According to HSE12s, the (10-10) surface of Pt3Ba in #166 (d_slab = 3.9 Å) (remark: doubtful: it includes the strain energy of another functional's geometry) has a surface formation energy of 1.20 J/m².
According to EAM (force field), the (11-20) surface of Ni2Co7 in #162 (d_slab = 8.5 Å) has a surface formation energy of 3.24 J/m².
According to DFT-PBEsol, Ca substituting for La in La2Ni2GeAs in P-6m2 (1 in 8) has a substitutional energy of 0.74 eV.
According to DFT (r2SCAN), Re_Co in delafossite CoPtO2 (1/7 substitution) (remark: doubtful) has a N(E) within ~0.4 eV of EF of 0.339 states/eV per atom, a spin polarisation of the electronic states near the Fermi level of -25.97 % and a total spin moment per cell of 2.243 μ_B.
At the HSEsol level, a (001) slab of MnO2 (about 10 Å thick, with selenium in place of the outermost oxygen) shows a net magnetic moment μ of 1.03 μB per atom.
According to DFT-PBEsol, the (101) surface of Ba4SnP in P4/mmm (13.7 Å film) has a surface formation energy of 0.36 J/m².
At the r2SCAN+D3(BJ)+SOC level, the (11-20) surface of TiPo in #194 (d_slab = 9.3 Å) shows a work function Φ of 3.72 eV.
At the DFT (r2SCAN) level, the (010) surface of GaAlAsSb in Cm (8.0 Å film) shows a surface formation energy of 0.40 J/m².
According to v2-sregTM, the (110) surface of AuNi2Pt3 in #123 (d_slab = 7.7 Å) has a N(E) within ~0.2 eV of EF of 1.027 states/eV per atom, a spin polarisation of the electronic states near the Fermi level of -48.90 % and a max. atomic spin moment ms of 0.925 μ_B.
According to MACE-MPA-0 (machine-learned potential), Pt_Ag^0 in AgPtZr4 in #123 (24-atom simulation cell, with respect to the elemental phases) has a ΔEf of -1.86 eV.
At the HSEsol level, a (11-20) slab of SnIn2SrO6 (thickness: approx. 11 Å, indexing: ordered cell, substitution: S for outermost O) shows an ionization potential (IP) of 7.19 eV.
According to DFT (r2SCAN), Pt6Nb2TaW3 in #12 has a N(E) within ~0.4 eV of EF of 0.629 states/eV per atom and an alloy formation enthalpy from the Cmmm parent compounds WNbPt2 and WTaPt2 of -0.685 meV/atom.